Calculated properties

Calculations on the (111) surface of intermetallic Co2FeAl in #225 with RPBE yield a γ_surf of 2.45 J m-2.
With r2SCAN+rVV10, we obtain for the (100) surface of GaBi2Te (gallium bismuth telluride) in #123 a γ_surf of 0.29 J m-2.
With r2SCAN+rVV10, we obtain for the (103) surface of Mg2CdZnS4 (magnesium cadmium zinc sulfide) in #121 a γ_surf of 0.86 J m-2.
With r2SCAN meta-GGA, we obtain for the (001) surface of ZrRhP (zirconium rhodium phosphide) in #62 a γ_surf of 1.97 J m-2.